DFT results

CdSnGe2O6 (#146), cell parameters taken from MgSnGe2O6 by r2SCAN+rVV10 (remark: doubtful: two programs disagree under rVV10) => ⟨dNN⟩ (Cd site, 3-fold coordination) 2.134 angstrom
LuScAsTe (R3m) by PET-OMat-S (machine-learned potential) => E_f -1.31 eV atom⁻¹
In2Ga6Se7S (#156), -0.5% equibiaxial strain in (0001) by PET-MAD-S 1.6+D3(BJ) (machine-learned potential) => V/N 25.0 Å³/atom
Zr4PdZn (#123) by DFT-PBEsol => c33 134.7 GPa, c44 75.41 GPa, direction-averaged Drude plasma frequency 3.909 eV, Drude plasma frequency for light polarized in the basal plane 4.259 eV, c-axis unscreened plasma energy 3.090 eV, mean ρ0 × λ over crystal directions 13.86 10⁻¹⁶ Ω m²
Pt2Au (#139) by SCAN+rVV10 => electronic DOS in a window of about ±0.2 eV centered on the Fermi energy 1.140 states/eV per atom, mean Fermi velocity ⟨vF⟩ 4.008 10⁵ m/s
TaMoSiC3 (#156) by PET-OMat-S (machine-learned potential) => E_f 0.19 eV atom⁻¹
ScHOSe (P21/m) by DFT-PBEsol => εs 17.4
Sc3In3Ga2N8 (#10) by r2SCAN+D3(BJ)+SOC => average electron effective mass 0.23 m0